Cs3K2SnP3 (P21/c) by r²SCAN+rVV10 => E_f -0.51 eV atom⁻¹
W6O15N (Pmma) by r²SCAN, from the optical spectrum => conduction-electron plasma energy 3.21 eV
Sn2CdCu5Te4Se4 (P-42m) by r2SCAN meta-GGA => rigidity modulus 20 GPa, E 54 GPa
Na2ZnPbSn4 (P1) by r2SCAN meta-GGA => E_f -0.14 eV atom⁻¹
LaAsO4 (I4_1/amd) by HSE06 hybrid DFT => calculated min. direct gap 6.19 eV, bandgap calculated with spin–orbit coupling (SOC) 6.16 eV, mass per unit volume 5.15 g/cm^3, energy relative to the most stable decomposition products -169 meV/atom
TaNbAs2 (Imm2), (015) surface by r²SCAN+rVV10 => surface energy per unit area 2.35 J m-2
Ba16Ga8TaNb7O48 (Fm-3m), gap: HSE06, wavelength: 193, period: 100, width: 28, height: 150 by Meep, on r²SCAN with the gap of HSE06 => wire grid polarizer contrast ratio at 193 nm 47.7 dB, wire-grid polarizer transmittance at 193 nm 33 %
AlP (Iba2) by r2SCAN meta-GGA => net spin moment 0.00 μB/atom
Al4NiCaGe2 (R-3m), (0001) face, spin-paired calculation by r2SCAN meta-GGA => workfunction 2.23 eV
LiYMgWN4 (Pc) by DFT (PBEsol) => bulk modulus B 101 GPa
ordered CdGeAs0.5P1.5 (C2) by r2SCAN meta-GGA => cell volume per atom 23.1 A^3/atom
PaGeTe (P4/nmm) by r²SCAN+D4 => bulk modulus B 76 GPa